r2SCAN predicts that the W-N pair (W on Ru's site and interstitial N) in Ru (space group P63/mmc) (96-site supercell, 4.56 Å apart, sharing 1 host neighbour, N beside 6 Ru) has a shortest nitrogen-ruthenium distance of 1.98 Å. LAK ΔSCF on r2SCAN geometries predicts that an O atom (neighbours In at 2.10 Å (which has 6 O), In at 2.15 Å (6 O), In at 2.18 Å (5 O), In at 2.45 Å (6 O); 2.57 Å from the defect) at interstitial H (charge -1; as H on metal; nearest metals In at 1.9 Å, In at 2.0 Å, In at 2.8 Å, In at 3.3 Å and In at 3.6 Å) in a-In2O3 (remark: not checked against measurements; a learned potential made the glass; usually not the lowest form at this charge; without the cell's charged background, about 0.2 eV higher per unit of positive charge) has an O 1s binding energy relative to the average for oxygen in the defect-free film of -0.74 eV. PBEsol ΔSCF on r2SCAN+rVV10 geometries predicts that an O atom (in a molecule with no bond to the surface; bonded to C and Hf) of intact adsorbed Hf(MeCp)2Me(OMe) on (101) face of alpha-cristobalite SiO2 with 2.4 O-bound trimethylsilyl groups and 2.4 OH groups per square nanometre (coverage = 0.61/nm2) (remark: its lab check passed, but had no case like this; one of several forms of this termination) has an O 1s core-level binding energy (CLBE, from the surface's pre-adsorption vacuum level, aligned to one measured peak) of 535.61 eV and an O 1s binding energy shift relative to the substrate peak of -1.61 eV. rev-vdW-DF2 gives the reaction Ta((CH3)3CN)(N(CH3)2)2(NH)* → Ta((CH3)3CN)(N(CH3)2)(NH)* + N(CH3)2* on N-terminated ε-TaN(10-11) a Ta-N bond length in the transition state (breaking bond) of 3.08 Å, a magnitude of the imaginary frequency at the transition state in the rigid-slab approximation of 73 cm⁻¹, a q_Bader(ads) at the TS of -0.93 e and a ΔE_ZPE‡ for the forward reaction of -0.05 eV. r2SCAN predicts that a Ga atom (bonded to 5 O; to 4 O without the defect; 3.18 Å from the defect) at an O vacancy (charge +2; the missing O was bonded to 3 Ga; nearest metals Ga at 2.4 Å, Ga at 2.8 Å, Ga at 2.9 Å, Ga at 3.2 Å and Ga at 3.3 Å) in a-InGaZnO (In:Ga:Zn = 1:4:1) (remark: such values missed their lab check; a learned potential made the glass; includes a lasting rearrangement of the glass) has a ⁷¹Ga NMR quadrupolar coupling parameter C_Q of 16.7 MHz and a quadrupolar asymmetry of 0.36. r2SCAN+rVV10 with HSE06 band edges predicts that interstitial Pd in trigonal Te (space group P3121) (remark: an unsure finite-size correction; a lower state may be missing; this method missed its lab check on levels) has a zero-phonon transition energy for hole capture by the q = +1 defect of 0.32 eV. r2SCAN predicts that Pd replacing C in hexagonal Ti2AlC (space group P63/mmc) (remark: not checked against measurements) has a Pd impurity formation energy, referenced to bulk Pd and diamond of 6.01 eV. RPBE ΔSCF on r2SCAN+rVV10 geometries predicts that a surface Ta atom (bonded to H and 10 Ta, and to 2 C of the adsorbate; 0.1 Å above the adsorbate-free surface's top heavy atom) beside intact adsorbed acetylacetone (enol) on adsorbate-free Ta(110) (coverage = 0.81/nm2) (remark: its lab check passed, but had no case like this) has a Ta 4f7/2 binding energy (referenced to the Fermi level, calibrated to one measured line) of 22.14 eV and a Ta 4f7/2 binding energy shift relative to the substrate peak of 0.57 eV. r2SCAN+rVV10 predicts that perovskite SrZrO3 with 1 substitutional Ga_Zr and 1 interstitial H in 8 formula units (lowest-energy config. found, stress σ = 0, s.g. P1) (remark: not checked against measurements) has a relative contribution of O orbitals to the VB edge of 0.95, a zirconium character of the conduction-band-edge states of 0.86, an oxygen character of the conduction-band-edge states of 0.07 and a strontium character of the conduction-band-edge states of 0.07. scalar-relativistic ωB97M-V predicts that the Os–Ir pair (neutral atoms, isolated) (pair energy minus the sum of the isolated-atom energies, lowest state found) (remark: not checked against measurements) has an E_int at R = 1 Å of 300.1 eV. r2SCAN+rVV10 gives the band of the C-O stretch of CO bonded to W (2 modes per cell) at the reacting site after the step W(CO)6 → W(CO)5* + CO* on adsorbate-free Mo(110) (cell area 1.1 nm²) (remark: such values missed their lab check in r2SCAN+rVV10; the product may have lower forms) an intensity-weighted average harmonic wavenumber of 2093 cm⁻¹. HSEsol predicts that a pair made of Y replacing Al and Mg replacing Al in 2H-aluminum nitride (most stable configuration of each charge state) (remark: not checked against measurements) has a lowest eigenvalue of the elastic dipole tensor in charge state 0 (positive for lattice expansion) of 14.1 eV, an intermediate eigenvalue of the elastic dipole tensor in charge state 0 (positive for lattice expansion) of 25.1 eV and a P1 in the 0 charge state (elastic dipole principal values ordered P1 ≥ P2 ≥ P3, positive for dilatation of the crystal) of 26.3 eV. transition-state theory on r2SCAN+rVV10 gives the reaction S-S + H2 → S-H + H-S of one molecule with one S-S bond in GeS2 (amorphous) (at one 2.05 Å bond picked for a low transition state and as typical, with the attacked S bonded to 1 S and 1 Ge, and the leaving S to 1 S and 1 Ge at an angle of 100° to the bond) (remark: not checked against measurements; a learned potential made the glass; other bonds change too; may be several orders of magnitude too high; no tunnelling or back reaction) a decadic logarithm of the rate coefficient in s⁻¹ for a molecule in the site neighbouring the bond at 25 °C of -21.1. r2SCAN gives a pair made of In replacing Ga and B replacing Ga in hexagonal gallium nitride (net charge 0 e) a Bader effective charge of an individual N atom at a distance of 3.5 Å from the defect center of -1.60 e, a 2-atom average of the N net atomic charge (Bader) at 3.6 Å from the defect center of -1.62 e, a Bader effective charge of an individual N atom at a distance of 4.0 Å from the defect center of -1.61 e, a 4-atom average of the Ga net atomic charge (Bader) at 4.1 Å from the defect center of 1.60 e and a Bader effective charge of an individual Ga atom at a distance of 4.7 Å from the defect center of 1.60 e. r2SCAN predicts that WC (space group P-6m2) (WC-type structure, under a constant hydrostatic tension of 2 GPa, in shear on (0001) along [1-100], other stresses relaxed, stress and strain counted from the hydrostatic state) (remark: not checked against measurements) has an ideal shear strength (first maximum of the true stress) of 35.7 GPa and a critical engineering shear strain at the stress peak of 15.5 %. r2SCAN predicts that the 14 O atoms (those within 4 Å of the defect) at an O vacancy holding one H (charge -1; as H on metal; the missing O was bonded to 3 In; nearest metals In at 1.7 Å, In at 1.9 Å, In at 2.2 Å, In at 3.3 Å and In at 3.7 Å) in amorphous InZnO_x (In/Zn = 2/1) (remark: not checked against measurements; a learned potential made the glass; it may ionize in a larger cell; metals trap two of the electrons, and in HSE06 such forms are almost never as stable as charge +1; without the cell's charged background, about 0.2 eV higher per unit of positive charge) has an initial-state contribution to the mean oxygen 1s binding-energy shift from the same atoms in the absence of the defect of -0.03 eV.